{"formula": "V4SiTe4", "sg": "Pbam", "xc": "r²SCAN+rVV10", "phonon free energy at 50 K [meV atom⁻¹]": 37, "phonon free energy at 100 K [meV atom⁻¹]": 33, "phonon free energy at 200 K [meV atom⁻¹]": 15, "phonon free energy at 298 K [meV atom⁻¹]": -13, "phonon free energy at 600 K [meV atom⁻¹]": -140, "phonon free energy at 1000 K [meV atom⁻¹]": -368}
{"formula": "Sr3Y2UP6", "sg": "C2/m", "xc": "r²SCAN+rVV10", "phonon free energy at 50 K [meV atom⁻¹]": 34, "phonon free energy at 100 K [meV atom⁻¹]": 31, "phonon free energy at 200 K [meV atom⁻¹]": 14, "phonon free energy at 298 K [meV atom⁻¹]": -13, "phonon free energy at 600 K [meV atom⁻¹]": -139, "phonon free energy at 1000 K [meV atom⁻¹]": -366}
{"formula": "tavorite Fe(SO4)F", "sg": "C2/c", "xc": "r²SCAN+U", "phonon free energy at 50 K [meV atom⁻¹]": 88, "phonon free energy at 100 K [meV atom⁻¹]": 86, "phonon free energy at 200 K [meV atom⁻¹]": 78, "phonon free energy at 298 K [meV atom⁻¹]": 63, "phonon free energy at 600 K [meV atom⁻¹]": -14, "phonon free energy at 1000 K [meV atom⁻¹]": -168}
{"formula": "Cr2TiTe4", "sg": "C2/m", "xc": "r²SCAN+rVV10", "phonon free energy at 50 K [meV atom⁻¹]": 26, "phonon free energy at 100 K [meV atom⁻¹]": 21, "phonon free energy at 200 K [meV atom⁻¹]": -1, "phonon free energy at 298 K [meV atom⁻¹]": -34, "phonon free energy at 600 K [meV atom⁻¹]": -180, "phonon free energy at 1000 K [meV atom⁻¹]": -434}
{"formula": "KV(SO4)2", "sg": "C2/m", "xc": "r²SCAN+U", "phonon free energy at 50 K [meV atom⁻¹]": 91, "phonon free energy at 100 K [meV atom⁻¹]": 89, "phonon free energy at 200 K [meV atom⁻¹]": 79, "phonon free energy at 298 K [meV atom⁻¹]": 63, "phonon free energy at 600 K [meV atom⁻¹]": -17, "phonon free energy at 1000 K [meV atom⁻¹]": -175}
{"formula": "Ba6As3O", "sg": "Cmc21", "xc": "r²SCAN+rVV10", "phonon free energy at 50 K [meV atom⁻¹]": 18, "phonon free energy at 100 K [meV atom⁻¹]": 10, "phonon free energy at 200 K [meV atom⁻¹]": -22, "phonon free energy at 298 K [meV atom⁻¹]": -64, "phonon free energy at 600 K [meV atom⁻¹]": -240, "phonon free energy at 1000 K [meV atom⁻¹]": -532}
{"formula": "Gd3WO6Cl3", "sg": "P63/m", "xc": "DFT-r2SCAN", "phonon free energy at 50 K [meV atom⁻¹]": 55, "phonon free energy at 100 K [meV atom⁻¹]": 52, "phonon free energy at 200 K [meV atom⁻¹]": 39, "phonon free energy at 298 K [meV atom⁻¹]": 18, "phonon free energy at 600 K [meV atom⁻¹]": -87, "phonon free energy at 1000 K [meV atom⁻¹]": -281}
{"formula": "HgInPSe", "sg": "R3m", "xc": "r²SCAN+rVV10", "phonon free energy at 50 K [meV atom⁻¹]": 27, "phonon free energy at 100 K [meV atom⁻¹]": 19, "phonon free energy at 200 K [meV atom⁻¹]": -7, "phonon free energy at 298 K [meV atom⁻¹]": -45, "phonon free energy at 600 K [meV atom⁻¹]": -203, "phonon free energy at 1000 K [meV atom⁻¹]": -471}
{"formula": "Li2C2O2N8·4H2O", "sg": "P-1", "xc": "r²SCAN+rVV10", "phonon free energy at 50 K [meV atom⁻¹]": 176, "phonon free energy at 100 K [meV atom⁻¹]": 175, "phonon free energy at 200 K [meV atom⁻¹]": 169, "phonon free energy at 298 K [meV atom⁻¹]": 159, "phonon free energy at 600 K [meV atom⁻¹]": 103, "phonon free energy at 1000 K [meV atom⁻¹]": -12}
{"formula": "Cu2CdSnTe3Se", "sg": "Cm", "xc": "r²SCAN+rVV10", "phonon free energy at 50 K [meV atom⁻¹]": 21, "phonon free energy at 100 K [meV atom⁻¹]": 14, "phonon free energy at 200 K [meV atom⁻¹]": -14, "phonon free energy at 298 K [meV atom⁻¹]": -53, "phonon free energy at 600 K [meV atom⁻¹]": -217, "phonon free energy at 1000 K [meV atom⁻¹]": -494}
{"formula": "CaPtIn2", "sg": "Cmcm", "xc": "DFT-r2SCAN", "phonon free energy at 50 K [meV atom⁻¹]": 21, "phonon free energy at 100 K [meV atom⁻¹]": 15, "phonon free energy at 200 K [meV atom⁻¹]": -11, "phonon free energy at 298 K [meV atom⁻¹]": -49, "phonon free energy at 600 K [meV atom⁻¹]": -208, "phonon free energy at 1000 K [meV atom⁻¹]": -479}
{"formula": "Ca3Cu2Zn2P4", "sg": "P-3m1", "xc": "DFT-r2SCAN", "phonon free energy at 50 K [meV atom⁻¹]": 36, "phonon free energy at 100 K [meV atom⁻¹]": 34, "phonon free energy at 200 K [meV atom⁻¹]": 18, "phonon free energy at 298 K [meV atom⁻¹]": -8, "phonon free energy at 600 K [meV atom⁻¹]": -129, "phonon free energy at 1000 K [meV atom⁻¹]": -349}
{"formula": "Ga2SbP", "sg": "I-42d", "xc": "DFT-r2SCAN", "phonon free energy at 50 K [meV atom⁻¹]": 36, "phonon free energy at 100 K [meV atom⁻¹]": 32, "phonon free energy at 200 K [meV atom⁻¹]": 14, "phonon free energy at 298 K [meV atom⁻¹]": -14, "phonon free energy at 600 K [meV atom⁻¹]": -142, "phonon free energy at 1000 K [meV atom⁻¹]": -370}
{"formula": "B1 ScSe", "xc": "DFT-r2SCAN", "phonon free energy at 50 K [meV atom⁻¹]": 28, "phonon free energy at 100 K [meV atom⁻¹]": 24, "phonon free energy at 200 K [meV atom⁻¹]": 3, "phonon free energy at 298 K [meV atom⁻¹]": -28, "phonon free energy at 600 K [meV atom⁻¹]": -168, "phonon free energy at 1000 K [meV atom⁻¹]": -413}
{"formula": "ZnGaAsS", "sg": "R3m", "xc": "DFT-r2SCAN", "phonon free energy at 50 K [meV atom⁻¹]": 36, "phonon free energy at 100 K [meV atom⁻¹]": 32, "phonon free energy at 200 K [meV atom⁻¹]": 15, "phonon free energy at 298 K [meV atom⁻¹]": -12, "phonon free energy at 600 K [meV atom⁻¹]": -138, "phonon free energy at 1000 K [meV atom⁻¹]": -364}
{"formula": "SrGe2P2", "sg": "R-3m", "xc": "r²SCAN+rVV10", "phonon free energy at 50 K [meV atom⁻¹]": 32, "phonon free energy at 100 K [meV atom⁻¹]": 29, "phonon free energy at 200 K [meV atom⁻¹]": 11, "phonon free energy at 298 K [meV atom⁻¹]": -18, "phonon free energy at 600 K [meV atom⁻¹]": -149, "phonon free energy at 1000 K [meV atom⁻¹]": -382}
{"formula": "Y4N2Te2S", "sg": "C2/m", "xc": "DFT-r2SCAN", "phonon free energy at 50 K [meV atom⁻¹]": 41, "phonon free energy at 100 K [meV atom⁻¹]": 37, "phonon free energy at 200 K [meV atom⁻¹]": 20, "phonon free energy at 298 K [meV atom⁻¹]": -7, "phonon free energy at 600 K [meV atom⁻¹]": -131, "phonon free energy at 1000 K [meV atom⁻¹]": -353}
{"formula": "Mg2Sc3CrS8", "sg": "R-3m", "xc": "DFT-r2SCAN", "phonon free energy at 50 K [meV atom⁻¹]": 44, "phonon free energy at 100 K [meV atom⁻¹]": 42, "phonon free energy at 200 K [meV atom⁻¹]": 30, "phonon free energy at 298 K [meV atom⁻¹]": 8, "phonon free energy at 600 K [meV atom⁻¹]": -100, "phonon free energy at 1000 K [meV atom⁻¹]": -300}
{"formula": "SbF5", "sg": "C2/c", "xc": "r²SCAN+rVV10", "phonon free energy at 50 K [meV atom⁻¹]": 58, "phonon free energy at 100 K [meV atom⁻¹]": 55, "phonon free energy at 200 K [meV atom⁻¹]": 41, "phonon free energy at 298 K [meV atom⁻¹]": 19, "phonon free energy at 600 K [meV atom⁻¹]": -86, "phonon free energy at 1000 K [meV atom⁻¹]": -281}
{"formula": "half-Heusler YNiSb", "xc": "DFT-r2SCAN", "phonon free energy at 50 K [meV atom⁻¹]": 28, "phonon free energy at 100 K [meV atom⁻¹]": 24, "phonon free energy at 200 K [meV atom⁻¹]": 4, "phonon free energy at 298 K [meV atom⁻¹]": -26, "phonon free energy at 600 K [meV atom⁻¹]": -164, "phonon free energy at 1000 K [meV atom⁻¹]": -407}
{"formula": "Ag3AuO2", "sg": "R-3m", "xc": "DFT-r2SCAN", "phonon free energy at 50 K [meV atom⁻¹]": 38, "phonon free energy at 100 K [meV atom⁻¹]": 30, "phonon free energy at 200 K [meV atom⁻¹]": 2, "phonon free energy at 298 K [meV atom⁻¹]": -35, "phonon free energy at 600 K [meV atom⁻¹]": -189, "phonon free energy at 1000 K [meV atom⁻¹]": -450}
{"formula": "Zn3MnSe4", "sg": "I-42m", "xc": "DFT-r2SCAN", "phonon free energy at 50 K [meV atom⁻¹]": 28, "phonon free energy at 100 K [meV atom⁻¹]": 23, "phonon free energy at 200 K [meV atom⁻¹]": 1, "phonon free energy at 298 K [meV atom⁻¹]": -31, "phonon free energy at 600 K [meV atom⁻¹]": -175, "phonon free energy at 1000 K [meV atom⁻¹]": -425}
{"formula": "CdSeO4·H2O", "sg": "P21/c", "xc": "DFT-r2SCAN", "phonon free energy at 50 K [meV atom⁻¹]": 124, "phonon free energy at 100 K [meV atom⁻¹]": 122, "phonon free energy at 200 K [meV atom⁻¹]": 112, "phonon free energy at 298 K [meV atom⁻¹]": 96, "phonon free energy at 600 K [meV atom⁻¹]": 16, "phonon free energy at 1000 K [meV atom⁻¹]": -139}
{"formula": "Hg3ZrSe2Cl6", "sg": "P21/c", "xc": "r²SCAN+rVV10", "phonon free energy at 50 K [meV atom⁻¹]": 24, "phonon free energy at 100 K [meV atom⁻¹]": 16, "phonon free energy at 200 K [meV atom⁻¹]": -11, "phonon free energy at 298 K [meV atom⁻¹]": -49, "phonon free energy at 600 K [meV atom⁻¹]": -211, "phonon free energy at 1000 K [meV atom⁻¹]": -485}